Calculated properties

## La3TiP5 (P63/mcm), electrons
HSE06 + spin-orbit coupling results
thermoelectric power at 600 K and a carrier density of 1e+18 cm⁻³: 12 uV/K
thermoelectric power at 600 K and a carrier density of 1e+19 cm⁻³: 12 uV/K
thermoelectric power at 600 K and a carrier density of 1e+20 cm⁻³: 13 uV/K
thermoelectric power at 600 K and a carrier density of 1e+21 cm⁻³: 21 uV/K

## Hg$_3$BeTe$_4$ (P$\bar{4}$3m), p-type conduction
r2SCAN + spin-orbit coupling results
remark: The undoped crystal's own electrons and holes change the coefficient by 10 μV/K or more up to 10¹⁹ per cm³ at 600 K and up to 10¹⁹ at 900 K, and the second set's often at heavier doping and lower temperature too. Those values, of which some even have their sign reversed, hang on the gap, and on giving electrons and holes the same relaxation time. r2SCAN usually makes a gap too narrow. HSE06 gives these bands a gap of 0.63 eV
thermoelectric power at 600 K and a carrier density of 1e+18 cm⁻³: 10 uV/K
thermoelectric power at 600 K and a carrier density of 1e+19 cm⁻³: 370 uV/K
thermoelectric power at 600 K and a carrier density of 1e+20 cm⁻³: 200 uV/K
thermoelectric power at 600 K and a carrier density of 1e+21 cm⁻³: 72 uV/K

## Ga$_7$AlO$_{12}$ (P$\bar{1}$), conduction electrons
HSE06 + spin-orbit coupling results
thermoelectric power at 600 K and a carrier density of 1e+18 cm⁻³: -424 uV/K
thermoelectric power at 600 K and a carrier density of 1e+19 cm⁻³: -232 uV/K
thermoelectric power at 600 K and a carrier density of 1e+20 cm⁻³: -81 uV/K

## Si$_3$As$_4$ (P$\bar{4}$3m), p-type conduction
HSE06 + spin-orbit coupling results
thermoelectric power at 600 K and a carrier density of 1e+18 cm⁻³: 704 uV/K
thermoelectric power at 600 K and a carrier density of 1e+19 cm⁻³: 507 uV/K
thermoelectric power at 600 K and a carrier density of 1e+20 cm⁻³: 310 uV/K
thermoelectric power at 600 K and a carrier density of 1e+21 cm⁻³: 130 uV/K